DFT results

MoFeBe (Imma) by DFT-r2SCAN => shear modulus 117 GPa, Young's modulus 293 GPa
ReSi2O6 (P-31m) by DFT-r2SCAN => shear modulus 181 GPa, Young's modulus 452 GPa
(NO2)Zr6(SO4)5F15 (P1) by DFT-r2SCAN => shear modulus 10 GPa, Young's modulus 26 GPa
Cu3Au-type Mn3Ge by DFT-r2SCAN => shear modulus 67 GPa, Young's modulus 160 GPa